DFT results

YScIrZn, (110) film, about 10 Å thick, with Lu for the outermost Sc by HSE06 → density of states within about 0.2 eV of the Fermi level 0.600 states/eV per atom
Nb4InSiC2 [P-6m2, #187], neutral Si-on-In antisite defect, pure-element reservoirs, 32-atom supercell by r²SCAN+SOC (remark: doubtful: it includes the strain energy of another functional's geometry) → formation energy 0.39 eV
UCoP2 (100) surface [P4/nmm, #129], slab thickness = 5.5 Å by PBEsol → net magnetic moment 0.44 μB/atom
AlGaSeSTe [Cc, #9] by MS-PBEl → onset of strong absorption (10 per μm) 2.948 eV, reflectance at 589 nm 21.82 %, refractive index at 589 nm 2.753, extinction coefficient at 589 nm 0.000, refractive index at 193 nm 2.059, extinction coefficient at 193 nm 1.960
FeRuCo4Ga8 [P4/mmm, #123] by BEEF-vdW → net magnetic moment 0.05 μB/atom
WCr4Ga [F-43m, #216], substitutional Mo impurity at the Cr site, 1 of 16 replaced by revTPSS → density of states within about 0.4 eV of the Fermi level 0.696 states/eV per atom
Ba4PI5 (100) surface [C2/m, #12], slab thickness = 10.1 Å by r²SCAN → electron affinity 2.69 eV
HfTiZrNi4Si4 [Imm2] by PBEsol → bulk modulus 188 GPa
Fe4Co2Pt5Ni5 [Amm2, #38], neutral Ni-on-Co antisite defect (next to 4 Fe and 8 Ni), 32 atoms per supercell by r²SCAN+rVV10 → density of states within about 0.4 eV of the Fermi level 0.592 states/eV per atom, spin polarisation near the Fermi level -47.15 %, net spin moment of the cell 43.08 μB, largest spin moment on one atom 3.369 μB
PdNi2InSb [P3m1, #156] by AM05 → density of states within about 0.4 eV of the Fermi level 0.547 states/eV per atom
Sc2HfRu3 [P-3m1, #164], neutral Ru vacancy (next to 3 Hf and 5 Sc), 36 atoms per supercell by HSE06 → density of states within about 0.4 eV of the Fermi level 0.436 states/eV per atom
Li2YScSe4 [P2/m, #10], substitutional Pb impurity at the Sc site, 1 of 4 replaced by r²SCAN+rVV10 → substitution energy 4.57 eV
InAl2NAs2 [I-4m2, #119], neutral N vacancy, 30 atoms per supercell by HSE06 → theoretical widest gap near the Fermi level 0.371 eV, theoretical gap between filled and empty levels 0.000 eV
NbWSSe3 [Pmn21], sheet, 1 layer by r²SCAN → density of states within about 0.2 eV of the Fermi level 0.419 states/eV per atom
Ba2BiNbO6 [C2/c, #15], substitutional Pb impurity at the Ba site (site 2 of 2), 1 of 8 replaced by r²SCAN (remark: doubtful: it includes the strain energy of another functional's geometry) → substitution energy 4.16 eV
CsPbTlBr6 [P312] by r²SCAN+rVV10 (remark: doubtful) → hole mass (harmonic mean over directions) 9.079 m_e